{"compound": "non-crystalline In–Ga–Zn oxide with [In]:[Ga]:[Zn] = 10:1:1", "system": "In atom (bonded to 6 O at 2.10 to 2.29 Å), defect-free, quenched sample 4", "method": "r2SCAN with semicore states", "remark": "such values missed their lab check, which had only other elements; a learned potential made the glass", "¹¹⁵In NQCC (C_Q) [MHz]": -139}
{"compound": "non-crystalline In–Ga–Zn oxide with [In]:[Ga]:[Zn] = 1:1:2", "system": "In atom (bonded to 4 O at 2.04 to 2.13 Å), defect-free, quenched sample 1", "method": "LAK on r2SCAN geometries", "remark": "such values missed their lab check, which had only other elements; a learned potential made the glass", "¹¹⁵In NQCC (C_Q) [MHz]": -265}
{"compound": "a-InGaZnO4 (low density, 5.53 g/cc)", "system": "In atom (bonded to 5 O at 2.10 to 2.22 Å), defect-free, quenched sample 8", "method": "r2SCAN with semicore states", "remark": "such values missed their lab check, which had only other elements; a learned potential made the glass", "¹¹⁵In NQCC (C_Q) [MHz]": -164}
{"compound": "a-InZnO (In:Zn = 1:2)", "system": "In atom (bonded to 6 O; 3.83 Å from the defect) at an O vacancy holding one H (charge -1; as H on metal; the missing O was bonded to 1 In and 2 Zn; nearest metals Zn at 1.8 Å, Zn at 2.0 Å, In at 2.2 Å, In at 3.2 Å and Zn at 3.3 Å)", "method": "DFT-r2SCAN", "remark": "such values missed their lab check, which had only other elements; a learned potential made the glass; it may ionize in a larger cell; metals trap two of the electrons, and in HSE06 such forms are almost never as stable as charge +1", "¹¹⁵In NQCC (C_Q) [MHz]": 126, "EFG asymmetry parameter η": 0.70}
{"compound": "a-InZnO (In:Zn = 1:1)", "system": "In atom (neighbours O at 2.13, 2.16, 2.27 and 2.28 Å; H at 1.79 Å; nearest metal Zn at 3.11 Å; 1.79 Å from the defect) at an O vacancy holding one H (charge +1; as H on metal; the missing O was bonded to 2 In and 1 Zn; nearest metals In at 2.0 Å, Zn at 2.1 Å, In at 2.2 Å, In at 3.1 Å and Zn at 3.7 Å)", "method": "LAK on r2SCAN geometries", "remark": "such values missed their lab check, which had only other elements; a learned potential made the glass", "¹¹⁵In NQCC (C_Q) [MHz]": -190, "EFG asymmetry parameter η": 0.74}
{"compound": "amorphous In-Ga-Zn oxide (In:Ga:Zn = 5:1:6)", "system": "In atom (neighbours O at 2.03, 2.09, 2.10, 2.16 and 2.37 Å; nearest metal In at 3.09 Å; 2.66 Å from the defect) at interstitial H (charge +1; as a hydroxyl; nearest metals In at 2.6 Å, In at 2.6 Å, In at 2.7 Å, In at 2.8 Å and Zn at 3.5 Å)", "method": "LAK on r2SCAN geometries", "remark": "such values missed their lab check, which had only other elements; a learned potential made the glass; includes a lasting rearrangement of the glass", "¹¹⁵In NQCC (C_Q) [MHz]": -265, "EFG asymmetry parameter η": 0.49}
{"compound": "amorphous In2O3", "system": "In atom (bonded to 5 O; to 6 O without the defect; 2.58 Å from the defect) at an O vacancy holding two H (charge +2; as one H on metal and a hydroxyl; the missing O was bonded to 4 In; nearest metals In at 2.1 Å, In at 2.5 Å, In at 2.8 Å, In at 2.9 Å and In at 3.5 Å)", "method": "DFT-r2SCAN", "remark": "such values missed their lab check, which had only other elements; a learned potential made the glass", "¹¹⁵In NQCC (C_Q) [MHz]": 117, "EFG asymmetry parameter η": 0.85}
{"compound": "non-crystalline In–Ga–Zn oxide with [In]:[Ga]:[Zn] = 4:1:1", "system": "In atom (bonded to 5 O; 3.09 Å from the defect) at interstitial H (charge -1; as H on metal; nearest metals In at 1.7 Å, In at 2.1 Å, In at 3.1 Å, Ga at 3.2 Å and Ga at 3.4 Å)", "method": "DFT-r2SCAN", "remark": "such values missed their lab check, which had only other elements; a learned potential made the glass; usually not the lowest form at this charge", "¹¹⁵In NQCC (C_Q) [MHz]": 225, "EFG asymmetry parameter η": 0.63}
{"compound": "amorphous In-Zn oxide (In:Zn = 1:3)", "system": "In atom (bonded to 5 O; 3.66 Å from the defect) at an O vacancy holding two H (charge 0; as two H on metals; the missing O was bonded to 1 In and 3 Zn; nearest metals Zn at 2.1 Å, Zn at 2.1 Å, Zn at 2.3 Å, In at 2.3 Å and Zn at 3.2 Å)", "method": "HSE06 on r2SCAN geometries", "remark": "such values missed their lab check, which had only other elements; a learned potential made the glass; the sign means little, as η is near 1", "¹¹⁵In NQCC (C_Q) [MHz]": -176}
{"compound": "non-crystalline In–Ga–Zn oxide with [In]:[Ga]:[Zn] = 1:3:2", "system": "In atom (bonded to 5 O; 2.68 Å from the defect) at interstitial H (charge +1; as a hydroxyl; nearest metals Ga at 2.3 Å, Zn at 2.7 Å, In at 2.7 Å, Ga at 2.9 Å and In at 2.9 Å)", "method": "LAK on r2SCAN geometries", "remark": "such values missed their lab check, which had only other elements; a learned potential made the glass", "¹¹⁵In NQCC (C_Q) [MHz]": 295}
{"compound": "a-InZnO (In:Zn = 2:1)", "system": "In atom (bonded to 6 O at 2.11 to 2.34 Å), defect-free, quenched sample 1", "method": "r2SCAN with semicore states", "remark": "such values missed their lab check, which had only other elements; a learned potential made the glass", "¹¹⁵In NQCC (C_Q) [MHz]": 210}
{"compound": "non-crystalline In–Ga–Zn oxide with [In]:[Ga]:[Zn] = 2:1:1", "system": "In atom (bonded to 5 O; 2.89 Å from the defect) at interstitial H (charge +1; as a hydroxyl; nearest metals In at 2.6 Å, In at 2.8 Å, Ga at 2.8 Å, In at 2.9 Å and Ga at 3.1 Å)", "method": "LAK on r2SCAN geometries", "remark": "such values missed their lab check, which had only other elements; a learned potential made the glass", "¹¹⁵In NQCC (C_Q) [MHz]": 60}